Computed values

According to HSE06, NbRh3 (Pm-3m) (+3% isotropic strain within the (110) plane) has a lowest zone-center optical phonon frequency (negative if imaginary) of 99.72 cm⁻¹.

According to optPBE-vdW, ScCuSe2 (R-3m) has a lowest zone-center optical phonon frequency (negative if imaginary) of 65.53 cm⁻¹.

At the PBEsol level, In2AlN3 (P-3m1) (+2.4% isotropic strain within the (0001) plane) shows a lowest zone-center optical phonon frequency (negative if imaginary) of 108.3 cm⁻¹, an average lattice thermal conductivity at 300 K of 3.886 W m⁻¹ K⁻¹, a lattice thermal conductivity perpendicular to the c axis at 300 K of 3.541 W m⁻¹ K⁻¹, a phonon thermal conductivity along the c-axis at 300 K of 4.576 W m⁻¹ K⁻¹ and a direction-averaged lattice contribution to the thermal conductivity at 300 K with every element isotopically pure of 3.887 W m⁻¹ K⁻¹.

According to PBEsol, MgCdO2 (R3m) has a lowest zone-center optical phonon frequency (negative if imaginary) of 86.37 cm⁻¹.

At the PBEsol level, Cs2AgCl7 (I4/mmm) (uniaxial ε_[001] = +2.4%, ε⊥ = 0) shows a lowest zone-center optical phonon frequency (negative if imaginary) of 33.08 cm⁻¹.

At the PBEsol level, NiCu4 (I4/m) shows a lowest zone-center optical phonon frequency (negative if imaginary) of 171.2 cm⁻¹.

At the HSE06 level, Rb2AgIrCl6 (P-3m1) shows a lowest zone-center optical phonon frequency (negative if imaginary) of 33.80 cm⁻¹.

At the r²SCAN level, AgF2H (P63/mmc) shows a lowest zone-center optical phonon frequency (negative if imaginary) of 17.51 cm⁻¹, a direction-averaged optical dielectric constant of 2.299, an orientationally averaged refractive index in the long-wavelength limit of 1.516 and an optical anisotropy Δn (ne − no) of 0.031.